| compound | space group | theory | result |
|---|---|---|---|
| orthorhombic SnTe3 | Cmcm | DFT-HSE06 | computed band gap 0.00 eV |
| Na2SrUF8 | I-4m2 | r2SCAN+U shifted to the HSE06 gap | static refractive index n(0) 1.48; ε_inf 2.20; refractive index at 589 nm 1.49; long-wavelength birefringence 0.013; optical anisotropy Δn (589 nm) 0.015; Abbe coefficient 76 |
| Y2Pt2Ag | P4/mbm | DFT-r2SCAN | atomic volume 21.5 Å3/atom |
| orthorhombic Pd2Pt5Sn | Pbam | DFT-r2SCAN | Pd–Sn nearest-neighbor distance 2.76 Å; nearest-neighbour Pt–Pt distance 2.78 Å; Pt–Sn nearest-neighbor distance 2.78 Å |
| hexagonal YSiB | P-6m2 | DFT-r2SCAN | ρλ along the worst axis 28.2 ×10⁻¹⁶ Ω m² |
| monoclinic MoO2(HPO4)·H2O | P2_1/m | DFT-HSE06 | computed direct band gap 4.85 eV; computed band-gap energy (incl. SOC) 4.65 eV |
| triclinic Sr2(Se2O5)(SeO3) | P-1 | DFT-r2SCAN | atomic volume 17.0 Å3/atom |
| orthorhombic Ca3Ag9In2 | Immm | DFT-r2SCAN | width of the hyperbolic region 0.00 eV; mean interband ε″ (800–2500 nm) 54 |